DFT (PBEsol) run on orthorhombic Li3BS3 (Pnma, #62), neutral S vacancy (site 1 of 2), 28-atom simulation cell finished: mean outward shift of the defect site's first shell of neighbours = -0.260 Å, largest shift of a host atom = 0.365 Å
DFT (PBEsol) run on tetragonal MnNaAs (P4/nmm, #129), neutral As vacancy, 24-atom simulation cell finished: mean outward shift of the defect site's first shell of neighbours = -0.135 Å, largest shift of a host atom = 0.141 Å
PBE+D3(BJ) run on trigonal W2S3Te (P3m1, #156), neutral S on the W site (next to 3 S and 3 Te), 24-atom simulation cell finished: mean outward shift of the defect site's first shell of neighbours = 0.074 Å, largest shift of a host atom = 0.117 Å
DFT (PBEsol) run on monoclinic MgC4H4O4 (C2, #5), neutral O vacancy (site 2 of 2), 26-atom simulation cell finished: mean outward shift of the defect site's first shell of neighbours = -0.444 Å, largest shift of a host atom = 0.859 Å